Calculated properties

Calculations on RuMn4Nb5 [P4/mmm] (biaxially strained by +1% in the (001) plane) with r²SCAN yield an out-of-plane strain ε⊥ for the (001) orientation of -0.624 %.

Calculations on Pb3CaGe2O8 [C2] (under uniaxial strain of -0.5% in the [010] direction) with HSE yield a mean atomic volume of 15.5 Å³/atom.

With r²SCAN, we obtain for Pb7Se3Te4 [R-3m] (under uniaxial strain of +0.8% in the [0001] direction) a calculated Eg (direct) of 0.924 eV.

With GGA-PBEsol, we obtain for Al3WTi2 [Cmmm] a ΔHf of -0.29 eV/atom.

Calculations on W2Zr2Se3Te5 [P3m1] with optB88-vdW (remark: doubtful: it includes the strain energy of another functional's geometry) yield a ΔHf of -0.53 eV/atom.

With PET-OMat-S (machine-learned potential), we obtain for BiAuCa [P4/nmm] a wavenumber of the lowest-lying optical phonon at the Brillouin zone centre (negative if imaginary) of 28.85 cm⁻¹.

With HSE06+D3(BJ), we obtain for AgS2TaO7 [Cmcm] (biaxially strained by -0.8% in the (100) plane) a calculated E_gap of 3.56 eV.

Calculations on AlCoU [P-62m] with optB86b-vdW yield a magnetic moment of 0.32 Bohr magnetons per atom.

Calculations on ZnCaSiGeN4 [I-4] (biaxially strained by -1% in the (001) plane) with r²SCAN yield a mean atomic volume of 11.9 Å³/atom.

Calculations on orthorhombic Sr2Si [Pnma] with WC yield a calculated Eg (direct) of 0.330 eV.

With GGA-PBEsol, we obtain for Al2Ag2Co [R3m] (ferromagnetic) a magnetic moment of 0.19 Bohr magnetons per atom.

Calculations on MgTiF6 [Fm-3m] with GGA-PBEsol (remark: doubtful) yield an effective mass of electrons of 5.68 m_0.